* rhombohedral Ni3Pt2Co2 (space group R-3m): PET-OMat-S (machine-learned potential) C44 80.32 GPa, ν_VRH 0.299, longitudinal sound velocity vl (polycrystalline) 5.105 km/s, polycrystalline shear wave velocity 2.731 km/s, θD from elastic constants 391.0 K
* trigonal In2Ag2MgSr (space group P-3m1): PET-OMat-S (machine-learned potential) C44 13.06 GPa, ν_VRH 0.324, longitudinal sound velocity vl (polycrystalline) 3.231 km/s, polycrystalline shear wave velocity 1.649 km/s, θD from elastic constants 186.9 K
* Pb2HgSeTe2 (space group I4/mmm): PET-OMat-S (machine-learned potential) C44 11.84 GPa, ν_VRH 0.277, longitudinal sound velocity vl (polycrystalline) 2.619 km/s, polycrystalline shear wave velocity 1.455 km/s, θD from elastic constants 150.8 K
* tetragonal Co3NbSi5 (space group I-4m2): PET-OMat-S (machine-learned potential) C44 44.60 GPa, ν_VRH 0.347, longitudinal sound velocity vl (polycrystalline) 6.662 km/s, polycrystalline shear wave velocity 3.228 km/s, θD from elastic constants 451.2 K
* PtNi2CuAl4 (space group P4mm): HSE06 C44 106.4 GPa, longitudinal sound velocity vl (polycrystalline) 5.595 km/s, polycrystalline shear wave velocity 2.867 km/s, θD from elastic constants 408.7 K
* rhombohedral GaMg2N (space group R-3m): PET-OMat-S (machine-learned potential) C44 16.79 GPa, ν_VRH 0.262, longitudinal sound velocity vl (polycrystalline) 5.585 km/s, polycrystalline shear wave velocity 3.171 km/s, θD from elastic constants 418.0 K
* cubic AlZnNiSc (space group F-43m): r2SCAN C44 75.16 GPa, ν_VRH 0.305, longitudinal sound velocity vl (polycrystalline) 5.863 km/s, polycrystalline shear wave velocity 3.108 km/s, θD from elastic constants 422.8 K
* rhombohedral SnCd4S4Te (space group R3m): MACE-MPA-0 (machine-learned potential) C44 25.37 GPa, ν_VRH 0.342, longitudinal sound velocity vl (polycrystalline) 3.798 km/s, polycrystalline shear wave velocity 1.860 km/s, θD from elastic constants 218.6 K
* tetragonal In2CuAsSe2 (space group I-4m2): MACE-MPA-0 (machine-learned potential) C44 28.98 GPa, ν_VRH 0.329, longitudinal sound velocity vl (polycrystalline) 3.765 km/s, polycrystalline shear wave velocity 1.899 km/s, θD from elastic constants 211.7 K
* ScAu2Zn (space group Fm-3m): r2SCAN C44 34.65 GPa, ν_VRH 0.412, longitudinal sound velocity vl (polycrystalline) 3.567 km/s, polycrystalline shear wave velocity 1.383 km/s, θD from elastic constants 179.8 K
* rhombohedral Pd2Co7Y3 (space group R-3m): SevenNet-0 (machine-learned potential) C44 32.55 GPa, ν_VRH 0.354, longitudinal sound velocity vl (polycrystalline) 4.509 km/s, polycrystalline shear wave velocity 2.143 km/s, θD from elastic constants 291.0 K
* tetragonal Zn6CoLa (space group P4/mmm): PET-OMat-S (machine-learned potential) (remark: not the ground state) C44 8.04 GPa, ν_VRH 0.415, longitudinal sound velocity vl (polycrystalline) 3.643 km/s, polycrystalline shear wave velocity 1.391 km/s, θD from elastic constants 178.9 K
* Zn2NiO3 (space group P-3m1): SevenNet-l3i5 (machine-learned potential) C44 52.88 GPa, ν_VRH 0.342, longitudinal sound velocity vl (polycrystalline) 6.309 km/s, polycrystalline shear wave velocity 3.090 km/s, θD from elastic constants 481.4 K
* ZrNi2Ge3 (space group I4/mmm): PET-OMat-S (machine-learned potential) C44 63.54 GPa, ν_VRH 0.299, longitudinal sound velocity vl (polycrystalline) 5.277 km/s, polycrystalline shear wave velocity 2.825 km/s, θD from elastic constants 375.4 K
* tetragonal GaNiMg (space group I4mm): PET-OMat-S (machine-learned potential) C44 67.34 GPa, ν_VRH 0.286, longitudinal sound velocity vl (polycrystalline) 4.843 km/s, polycrystalline shear wave velocity 2.650 km/s, θD from elastic constants 358.0 K
* VIrSi (space group P-62m): MACE-MPA-0 (machine-learned potential) C44 115.8 GPa, ν_VRH 0.305, longitudinal sound velocity vl (polycrystalline) 5.681 km/s, polycrystalline shear wave velocity 3.007 km/s, θD from elastic constants 418.0 K